| Compound | Space group | Case | Method | Result |
|---|---|---|---|---|
| LiSrSb | P63/mmc, No. 194 | - | PBEsol | lowest optical phonon frequency at Γ (imaginary shown as negative) 71.06 cm^-1; absorption edge at α = 10 μm⁻¹ 1.859 eV; optical reflectivity at a wavelength of 589 nm 46.82 %; optical constant n at 589 nm 4.988; imaginary part of the refractive index at 589 nm 1.290; optical constant n at 193 nm 0.866 |
| GaAl3P2Sb2 | P-4m2, No. 115 | +2% strain along [001], no Poisson relaxation | MS-B86bl | theoretical minimum direct band gap 1.094 eV |
| RuIn2 | P4/mmm | - | rSCAN | enthalpy of formation -0.15 eV/atom |
| BaYSe2F | P4/mmm, No. 123 | -3% (001) biaxial strain | PBEsol | lowest optical phonon frequency at Γ (imaginary shown as negative) 33.24 cm^-1; average high-frequency dielectric constant 6.001; long-wavelength index of refraction (isotropic average) 2.450; optical anisotropy Δn (ne − no) -0.413 |
| Ta3NbCo4Ge4 | P-43m, No. 215 | under uniaxial strain of +1% in the [110] direction | r2SCAN | average volume per atom 15.2 Å3/atom |
| Y3CuAl5 | P-62m, No. 189 | - | HISS+SOC | theoretical bandgap 0.00 eV |
| WRuCo2 | P4/mmm, No. 123 | - | HSE12s | density of states within about 0.2 eV of the Fermi energy 0.175 states/eV per atom; average electron speed at the Fermi level 7.825 10⁵ m/s; G_Hill 194.3 GPa; isotropic Young's modulus in the Voigt–Reuss–Hill (VRH) scheme 486.1 GPa; elastic modulus C11 509.1 GPa; elastic modulus C12 270.2 GPa |
| Ta2Nb2Ru | I4/mmm, No. 139 | - | MACE-MPA-0 (machine-learned potential) | enthalpy of formation -0.24 eV/atom |
| W3Ta8Mo | Immm, No. 71 | - | PBEsol | enthalpy of formation -0.08 eV/atom |
| Sr2Mg5Ga3 | Amm2 | - | optB86b-vdW | density of states within about 0.4 eV of the Fermi energy 0.522 states/eV per atom |
| RbLiSe | P-6m2, No. 187 | - | PET-OMat-S+D3(BJ) (machine-learned potential) | incompressibility 24 GPa |
| TaCuAl | P-62m, No. 189 | - | r²SCAN+rVV10 | theoretical bandgap 0.00 eV |